{"compound": "zinc-blende InP", "space_group": "F-43m", "system": "P on In's site next to P on In's site, charge +1, spin 1/2, about C1 symmetry, nucleus: P with 4 In at 2.56 to 2.59 Å, 4.21 Å from the atom with the most spin", "method": "DFT-HSE06", "remark": "this charge is never the stable one; the isotropic part lacks core polarization", "weakest principal phosphorus-31 hyperfine coupling [MHz]": 86.3, "median-magnitude eigenvalue of A(³¹P) [MHz]": 88.0, "³¹P HFC Azz (principal value of largest magnitude) [MHz]": 111}
{"compound": "interstitial O near the interface of amorphous Al2O3 on amorphous InGaZn4O7", "system": "4.4 Å into the amorphous Al2O3 from interface 1, bonded to 3 Al at charge +2, bonded to 4 Al at charge -2", "method": "TASK", "remark": "one site in one model; one charge is only metastable; the glass itself may hold the carrier; includes a wider rearrangement of the stack; the defect moves or rebonds away from this site; not converged with the cell's size; its depth differs with its charge; the same calculation in HSE06 missed its lab check", "(+2/+1) charge transition level above the VBM of amorphous InGaZn4O7 [eV]": -0.73}
{"compound": "hexagonal wurtzite ZnO(0001) surface hydroxylated with 5.6 bridge-bonded OH per nm²", "system": "reaction O-ZnEt* + H2O2 → O-Zn(OEt)* + H2O (oxidant's insertion; following O-H* + ZnEt2 → O-ZnEt* + C2H6; the grafted Zn is bonded to one O and one OH of the surface), 1.08 nm² slab cell", "method": "r²SCAN+rVV10", "remark": "other bonds change too; the polar slab has an unscreened field; the saddle covers only a later part of the step", "transition-state Bader charge of the reacting Zn atom [e]": 1.23, "transition-state Bader charge of the reacting C atom [e]": 0.08, "transition-state Bader charge of the reacting H atom [e]": 0.62}
{"compound": "otherwise H-saturated Si(110)", "system": "reaction SnCl4(g) → SnCl3* + Cl* (dissociative adsorption) at two top atoms that face each other across a trough (bare Si and bare Si), 1.25 nm² slab cell", "method": "r²SCAN+rVV10", "remark": "this method missed its lab check on barriers; no saddle was found", "ΔE‡ (from the start of the path) [eV]": 0.00}
{"compound": "the transition state for diffusion of H into the ferromagnetic Co(0001) surface", "system": "the most weakly bound atom of an adsorbed layer of 10.5 H atoms/nm² (5 per cell), with the others left on the surface, between its most stable site up to 2.15 Å deep and that 2.15 to 4.3 Å deep", "method": "rev-vdW-DF2", "H height above the topmost atoms of the clean surface [Å]": -1.16, "closest hydrogen–cobalt contact distance [Å]": 1.55, "shortest distance from this hydrogen atom to another hydrogen atom of the layer [Å]": 2.40, "Bader net atomic charge Q(H) [e]": -0.23, "change in the slab's total magnetization [μB]": -1.6}
{"compound": "clean AlN(10-10) with adsorbed BF3", "system": "molecular adsorption, coverage 1.08 nm⁻²", "method": "ωB97M-V//r²SCAN+rVV10", "remark": "not checked against measurements; at best metastable, as a reacted form is lower in r2SCAN+rVV10; a bond of the surface opens", "energy of adsorption, negative when adsorption is favorable [eV]": -0.51}
{"compound": "SiH3CH3 adsorbed on Si-terminated Mo3Si(110) precovered with 7.4 CH3 per nm²", "system": "1.35 nm² cell", "method": "RPBE//rev-vdW-DF2", "remark": "the same calculation in rev-vdW-DF2 missed its lab check on clean surfaces; the layer rearranges into a higher form than its reference, and a lower one may exist; the layer has a lower arrangement that the search missed", "Ead (negative = bound) [eV]": 1.06, "weakening of adsorption relative to the clean surface (positive if weaker) [eV]": 1.81}
{"compound": "Bi on Nb's site in amorphous Ni60Nb40", "system": "mean over sites", "method": "DFT-r2SCAN", "remark": "not checked against measurements; a learned potential made the glass; only 1 site gave a value; sites were chosen for an easy hop of the host's atom", "impurity–vacancy binding energy with a neighboring V_Nb (positive values mean attraction) [eV]": 0.10}